Calculated properties

* PdAuSn4 (P4/mmm): PBEsol formation enthalpy -0.29 eV per atom
* BaO4Br2 (Ccce): r2SCAN+rVV10 (remark: doubtful: it includes the strain energy of another functional's geometry) formation enthalpy -1.00 eV per atom
* RbNaS (P4/nmm): r2SCAN formation enthalpy -1.29 eV per atom
* Ba2LaRuO6 (R-3): HSE06 (remark: not the ground state) formation enthalpy -2.46 eV per atom
* CuSeO3 (P-1): rVV10 (remark: not the ground state) formation enthalpy -0.71 eV per atom; vs measured: CuSeO3 (orthorhombic, Pbca): formation enthalpy -431.5 kJ/mol (298 K)
* CrMn2Si (Fm-3m): RPA@r2SCAN formation enthalpy -0.27 eV per atom
* ordered Sr0.5Ca0.5Cd (Amm2): LDA (remark: doubtful: it relaxed to a cell whose proportions differ from the given one's by over 8%) formation enthalpy -0.32 eV per atom
* BaPH (R3m): PET-MAD-S 1.6 (machine-learned potential) formation enthalpy -0.91 eV per atom
* Cd2SnPbBi4 (I-4): HSE06 formation enthalpy 0.06 eV per atom
* Ti5AlC2 (P-6m2): WC (remark: doubtful: it includes the strain energy of another functional's geometry) formation enthalpy -0.63 eV per atom
* K2SnF6 (P-31m): PET-MAD-S 1.6 (machine-learned potential) formation enthalpy -2.98 eV per atom
* Mg6Tl2N (Fm-3m): MS0 formation enthalpy -0.31 eV per atom